First-principles data

* isolated neutral Ru–Pt atom pair, lowest-energy state found, with respect to the isolated atoms: scalar-relativistic LDA (remark: not checked against measurements; lacks spin-orbit coupling, which matters here) interatomic potential at 1.1 Å 147.6 eV, interatomic potential at 1.2 Å 88.76 eV, interatomic potential at 1.3 Å 52.81 eV, interatomic potential at 1.4 Å 30.49 eV, interatomic potential at 1.5 Å 16.47 eV, interatomic potential at 1.6 Å 7.743 eV
* isolated neutral Be–Rb atom pair, lowest-energy state found, with respect to the isolated atoms: scalar-relativistic MP2 (remark: not checked against measurements) interatomic potential at 0.1 Å 10255.4 eV, interatomic potential at 0.125 Å 7096.4 eV, interatomic potential at 0.15 Å 5128.7 eV, interatomic potential at 0.2 Å 2951.6 eV, interatomic potential at 0.25 Å 1887.6 eV, interatomic potential at 0.3 Å 1303.9 eV
* isolated neutral La–Hg atom pair, lowest-energy state found, with respect to the isolated atoms: scalar-relativistic PBE0 (remark: not checked against measurements) interatomic potential at 2.6 Å 0.241 eV, interatomic potential at 2.8 Å -0.175 eV, interatomic potential at 3 Å -0.316 eV
* isolated neutral Fe–Xe atom pair, lowest-energy state found, with respect to the isolated atoms: scalar-relativistic CCSD(T) (remark: not checked against measurements) interatomic potential at 0.5 Å 2116.8 eV, interatomic potential at 0.6 Å 1141.9 eV, interatomic potential at 0.7 Å 670.8 eV, interatomic potential at 0.8 Å 419.3 eV, interatomic potential at 0.9 Å 265.6 eV, interatomic potential at 1 Å 166.5 eV
* an isolated pair of neutral Ir and Pb atoms, lowest electronic state found, relative to the separate atoms: scalar-relativistic PBE0 (remark: not checked against measurements) interatomic potential at 1 Å 373.9 eV, interatomic potential at 1.1 Å 239.4 eV
* isolated neutral Na–Ba atom pair, lowest-energy state found, with respect to the isolated atoms: scalar-relativistic ωB97M-V (remark: not checked against measurements) interatomic potential at 0.2 Å 10679.5 eV, interatomic potential at 0.25 Å 6584.3 eV, interatomic potential at 0.3 Å 4379.3 eV, interatomic potential at 0.35 Å 3038.0 eV, interatomic potential at 0.4 Å 2145.5 eV, interatomic potential at 0.45 Å 1552.1 eV
* isolated neutral C–Ru atom pair, lowest-energy state found, with respect to the isolated atoms: scalar-relativistic LDA (remark: not checked against measurements) interatomic potential at 0.45 Å 731.9 eV, interatomic potential at 0.5 Å 541.0 eV, interatomic potential at 0.6 Å 306.1 eV, interatomic potential at 0.7 Å 172.5 eV, interatomic potential at 0.8 Å 93.31 eV, interatomic potential at 0.9 Å 48.06 eV
* isolated neutral Rb–Ag atom pair, lowest-energy state found, with respect to the isolated atoms: scalar-relativistic Hartree-Fock (remark: not checked against measurements) interatomic potential at 0.7 Å 873.2 eV, interatomic potential at 0.8 Å 535.5 eV, interatomic potential at 0.9 Å 326.7 eV, interatomic potential at 1 Å 202.6 eV, interatomic potential at 1.1 Å 129.3 eV, interatomic potential at 1.2 Å 84.65 eV
* isolated neutral Se–I atom pair, lowest-energy state found, with respect to the isolated atoms: scalar-relativistic CCSD(T) (remark: not checked against measurements) interatomic potential at 0.8 Å 544.5 eV, interatomic potential at 0.9 Å 336.8 eV, interatomic potential at 1 Å 215.8 eV, interatomic potential at 1.1 Å 142.8 eV, interatomic potential at 1.2 Å 96.15 eV, interatomic potential at 1.3 Å 64.92 eV
* isolated neutral N–Ti atom pair, lowest-energy state found, with respect to the isolated atoms: scalar-relativistic PBE0 (remark: not checked against measurements) interatomic potential at 0.8 Å 61.31 eV, interatomic potential at 0.9 Å 31.76 eV, interatomic potential at 1 Å 15.42 eV, interatomic potential at 1.1 Å 6.086 eV, interatomic potential at 1.2 Å 0.608 eV, interatomic potential at 1.3 Å -2.553 eV
* an isolated pair of neutral Cu and Os atoms, lowest electronic state found, relative to the separate atoms: scalar-relativistic CCSD(T) (remark: not checked against measurements; lacks spin-orbit coupling, which matters here) interatomic potential at 1 Å 153.2 eV, interatomic potential at 1.1 Å 94.04 eV, interatomic potential at 1.2 Å 58.12 eV, interatomic potential at 1.3 Å 36.13 eV, interatomic potential at 1.4 Å 22.63 eV, interatomic potential at 1.5 Å 14.26 eV
* isolated neutral S–Ag atom pair, lowest-energy state found, with respect to the isolated atoms: scalar-relativistic r2SCAN (remark: not checked against measurements) interatomic potential at 0.25 Å 8055.1 eV, interatomic potential at 0.3 Å 5354.6 eV, interatomic potential at 0.35 Å 3714.7 eV, interatomic potential at 0.4 Å 2597.1 eV, interatomic potential at 0.45 Å 1862.1 eV, interatomic potential at 0.5 Å 1371.8 eV
* isolated neutral Ar–Ba atom pair, lowest-energy state found, with respect to the isolated atoms: scalar-relativistic PBE0 (remark: not checked against measurements) interatomic potential at 2 Å 6.601 eV, interatomic potential at 2.2 Å 3.372 eV, interatomic potential at 2.4 Å 1.717 eV, interatomic potential at 2.6 Å 0.897 eV, interatomic potential at 2.8 Å 0.501 eV, interatomic potential at 3 Å 0.309 eV
* an isolated pair of neutral O and Pt atoms, lowest electronic state found, relative to the separate atoms: scalar-relativistic r2SCAN (remark: not checked against measurements) interatomic potential at 0.5 Å 937.0 eV, interatomic potential at 0.6 Å 507.1 eV, interatomic potential at 0.7 Å 280.1 eV
* an isolated pair of neutral Al and Rb atoms, lowest electronic state found, relative to the separate atoms: scalar-relativistic LDA (remark: not checked against measurements) interatomic potential at 0.2 Å 9093.0 eV, interatomic potential at 0.25 Å 5663.9 eV, interatomic potential at 0.3 Å 3687.1 eV, interatomic potential at 0.35 Å 2515.5 eV, interatomic potential at 0.4 Å 1793.7 eV, interatomic potential at 0.45 Å 1326.0 eV
* isolated neutral Ti–Cr atom pair, lowest-energy state found, with respect to the isolated atoms: scalar-relativistic r2SCAN (remark: not checked against measurements) interatomic potential at 0.2 Å 9938.2 eV, interatomic potential at 0.25 Å 6172.8 eV, interatomic potential at 0.3 Å 3973.8 eV, interatomic potential at 0.35 Å 2656.2 eV, interatomic potential at 0.4 Å 1850.4 eV, interatomic potential at 0.45 Å 1340.7 eV
* isolated neutral Nb–Xe atom pair, lowest-energy state found, with respect to the isolated atoms: scalar-relativistic PBE0 (remark: not checked against measurements) interatomic potential at 0.8 Å 641.5 eV, interatomic potential at 0.9 Å 412.7 eV, interatomic potential at 1 Å 275.5 eV, interatomic potential at 1.1 Å 187.4 eV, interatomic potential at 1.2 Å 128.9 eV, interatomic potential at 1.3 Å 89.74 eV
* an isolated pair of neutral P and In atoms, lowest electronic state found, relative to the separate atoms: scalar-relativistic ωB97M-V (remark: not checked against measurements) interatomic potential at 0.6 Å 795.9 eV, interatomic potential at 0.7 Å 487.6 eV, interatomic potential at 0.8 Å 293.4 eV, interatomic potential at 0.9 Å 178.5 eV, interatomic potential at 1 Å 111.6 eV, interatomic potential at 1.1 Å 71.71 eV
* isolated neutral Co–Re atom pair, lowest-energy state found, with respect to the isolated atoms: scalar-relativistic MP2 (remark: not checked against measurements; lacks spin-orbit coupling, which matters here) interatomic potential at 1 Å 133.1 eV, interatomic potential at 1.1 Å 77.43 eV, interatomic potential at 1.2 Å 43.97 eV
* isolated neutral K–Ta atom pair, lowest-energy state found, with respect to the isolated atoms: scalar-relativistic PBE0 (remark: not checked against measurements) interatomic potential at 0.7 Å 596.4 eV, interatomic potential at 0.8 Å 361.7 eV, interatomic potential at 0.9 Å 224.5 eV
* isolated neutral I–Ba atom pair, lowest-energy state found, with respect to the isolated atoms: scalar-relativistic ωB97M-V (remark: not checked against measurements) interatomic potential at 2.4 Å -0.265 eV, interatomic potential at 2.6 Å -2.175 eV
* free pair of neutral titanium atoms, lowest-energy state found, with respect to the isolated atoms: scalar-relativistic PBE0 (remark: not checked against measurements) interatomic potential at 1.8 Å -1.055 eV
* isolated neutral Na–Cl atom pair, lowest-energy state found, with respect to the isolated atoms: scalar-relativistic PBE0 (remark: not checked against measurements) interatomic potential at 0.9 Å 68.14 eV, interatomic potential at 1 Å 46.16 eV, interatomic potential at 1.1 Å 32.25 eV, interatomic potential at 1.2 Å 22.63 eV, interatomic potential at 1.3 Å 15.36 eV, interatomic potential at 1.4 Å 9.679 eV
* isolated neutral He–Ne atom pair, lowest-energy state found, with respect to the isolated atoms: scalar-relativistic Hartree-Fock (remark: the same calculation in r2SCAN missed its lab check on noble gases' repulsion below 80 eV) interatomic potential at 0.6 Å 44.43 eV, interatomic potential at 0.7 Å 32.93 eV, interatomic potential at 0.8 Å 23.66 eV, interatomic potential at 0.9 Å 16.20 eV, interatomic potential at 1 Å 10.82 eV, interatomic potential at 1.1 Å 7.151 eV
* isolated neutral Mg–Te atom pair, lowest-energy state found, with respect to the isolated atoms: scalar-relativistic CCSD(T) (remark: not checked against measurements) interatomic potential at 2 Å 0.472 eV, interatomic potential at 2.2 Å -0.944 eV, interatomic potential at 2.4 Å -1.373 eV
* an isolated pair of neutral Zn and W atoms, lowest electronic state found, relative to the separate atoms: scalar-relativistic MP2 (remark: not checked against measurements; lacks spin-orbit coupling, which matters here) interatomic potential at 1 Å 159.3 eV, interatomic potential at 1.1 Å 99.88 eV, interatomic potential at 1.2 Å 63.72 eV, interatomic potential at 1.3 Å 41.25 eV, interatomic potential at 1.4 Å 27.16 eV, interatomic potential at 1.5 Å 18.08 eV
* isolated neutral Mn–Bi atom pair, lowest-energy state found, with respect to the isolated atoms: scalar-relativistic Hartree-Fock (remark: not checked against measurements) interatomic potential at 0.8 Å 494.3 eV, interatomic potential at 0.9 Å 314.9 eV
* isolated neutral O–Mn atom pair, lowest-energy state found, with respect to the isolated atoms: scalar-relativistic Hartree-Fock (remark: not checked against measurements) interatomic potential at 0.125 Å 9833.6 eV, interatomic potential at 0.15 Å 7148.5 eV, interatomic potential at 0.2 Å 4082.5 eV, interatomic potential at 0.25 Å 2523.4 eV, interatomic potential at 0.3 Å 1669.2 eV, interatomic potential at 0.35 Å 1165.0 eV
* isolated neutral Kr–Te atom pair, lowest-energy state found, with respect to the isolated atoms: scalar-relativistic LDA (remark: not checked against measurements) interatomic potential at 2.2 Å 1.738 eV, interatomic potential at 2.4 Å 0.726 eV, interatomic potential at 2.6 Å 0.429 eV, interatomic potential at 2.8 Å 0.266 eV, interatomic potential at 3 Å 0.036 eV, interatomic potential at 3.25 Å -0.070 eV
* an isolated pair of neutral Li and Lu atoms, lowest electronic state found, relative to the separate atoms: scalar-relativistic PBE0 (remark: not checked against measurements) interatomic potential at 0.4 Å 670.8 eV, interatomic potential at 0.45 Å 481.0 eV, interatomic potential at 0.5 Å 351.2 eV, interatomic potential at 0.6 Å 198.2 eV, interatomic potential at 0.7 Å 120.1 eV, interatomic potential at 0.8 Å 76.39 eV
* an isolated pair of neutral Ne and K atoms, lowest electronic state found, relative to the separate atoms: scalar-relativistic ωB97M-V (remark: not checked against measurements) interatomic potential at 0.125 Å 9673.9 eV, interatomic potential at 0.15 Å 7107.7 eV, interatomic potential at 0.2 Å 4149.0 eV, interatomic potential at 0.25 Å 2603.7 eV, interatomic potential at 0.3 Å 1740.9 eV, interatomic potential at 0.35 Å 1232.2 eV
* isolated neutral Zr–Ta atom pair, lowest-energy state found, with respect to the isolated atoms: scalar-relativistic Hartree-Fock (remark: not checked against measurements; lacks spin-orbit coupling, which matters here) interatomic potential at 1.8 Å 5.001 eV, interatomic potential at 2 Å 1.974 eV